Task: estimate the mBEEF result for Re<sub>6</sub>Fe<sub>7</sub> (R-3m).
Answer: magnetic moment 0.7 μB per atom

Task: estimate the optB86b-vdW+SOC result for SnPd<sub>2</sub>Mn (Fm-3m).
Answer: magnetic moment 1.0 μB per atom
As measured, it has a saturation moment per atom of 1.05 μB.

Task: estimate the GGA-PBEsol result for BaSrFe2O6 (P4/mmm) (+2.25% shear strain between [001] and [100]).
Answer: magnetic moment 0.7 μB per atom

Q: What does GGA-PBEsol give for Fe2AsBr (R3m, no. 160) (remark: not the ground state)?
A: The magnetic moment is 1.0 μB per atom.

Q: What does GGA-PBEsol give for Ag<sub>14</sub>NiCo (Cmmm)?
A: The magnetic moment is 0.1 μB per atom.

Task: estimate the TASK result for H<sub>4</sub>MnAs<sub>3</sub>NS<sub>6</sub> (R3) (biaxially strained by +2.25% in the (0001) plane).
Answer: magnetic moment 0.3 μB per atom

Task: estimate the HSE06+D3(BJ) result for PtNO2F6 (Cmmm) (at 2 GPa).
Answer: magnetic moment 0.1 μB per atom

Task: estimate the PBEsol+SOC result for Ti2Fe2In (P4/mbm).
Answer: magnetic moment 0.5 μB per atom

Task: estimate the HSE06 result for a nanosheet of AmOBr (under an in-plane biaxial strain of +0.75%).
Answer: magnetic moment 2.0 μB per atom

Q: What does PBE0-1/3 give for MnBaSb<sub>2</sub>O<sub>8</sub> (C2/m) (all spins aligned parallel)?
A: The magnetic moment is 0.2 μB per atom.

Q: What does HSE06 give for rutile VO2 (P42/mnm) (+3.38% shear strain between [110] and [001])?
A: The magnetic moment is 0.3 μB per atom.

Task: estimate the r²SCAN result for Mn<sub>3</sub>B<sub>4</sub> (Immm).
Answer: magnetic moment 1.0 μB per atom

Task: estimate the TASK result for CoMoTiMn (P4mm) (remark: doubtful).
Answer: magnetic moment 0.8 μB per atom

Task: estimate the mBEEF result for Cr<sub>2</sub>VTiN<sub>4</sub> (Pmm2) (at 4.5 GPa) (remark: doubtful).
Answer: magnetic moment 0.4 μB per atom

Task: estimate the LDA result for CrZr2NbN4 (I-4m2) (spins ferromagnetic).
Answer: magnetic moment 0.3 μB per atom

Q: What does r2SCANh give for γ-Ni<sub>2</sub>SiO<sub>4</sub> (uniaxial strain ∥ [111]: -1.5%)?
A: The magnetic moment is 0.6 μB per atom.

Task: estimate the r²SCAN result for AlCo<sub>2</sub>Nd<sub>2</sub> (Immm) (at 20 GPa).
Answer: magnetic moment 1.2 μB per atom

Q: What does r²SCAN give for CuGdO<sub>2</sub> (P6<sub>3</sub>/mmc)?
A: The magnetic moment is 1.8 μB per atom.

Q: What does GGA-PBEsol give for NiPdFe<sub>3</sub>Mn (Pm)?
A: The magnetic moment is 1.5 μB per atom.

Task: estimate the GGA-PBEsol result for Pd<sub>2</sub>Ni<sub>3</sub>Rh (P4/mmm) (in the RhPt<sub>3</sub>Pd<sub>2</sub> lattice).
Answer: magnetic moment 0.6 μB per atom

Task: estimate the LDA result for V<sub>4</sub>O<sub>9</sub> (Pnma) ([010] axis strained by +1.5%, remaining dimensions unchanged).
Answer: magnetic moment 0.1 μB per atom

Task: estimate the optPBE-vdW result for Ni<sub>5</sub>Co<sub>3</sub>Mn<sub>2</sub> (P4/mmm) (in the Mn<sub>2</sub>Pt<sub>3</sub>Ni<sub>5</sub> lattice).
Answer: magnetic moment 1.6 μB per atom

Q: What does r2SCAN+SOC give for Mn<sub>3</sub>Ge (Pm-3m) (all spins aligned parallel)?
A: The magnetic moment is 1.8 μB per atom.
When Mn3Ge (D0_22, I4/mmm) is measured, the saturation moment per atom is 0.23 μB (298 K, composition Mn3.4Ge).

Q: What does MS-B86bl give for Au<sub>2</sub>VTa<sub>5</sub> (P-4m2)?
A: The magnetic moment is 0.3 μB per atom.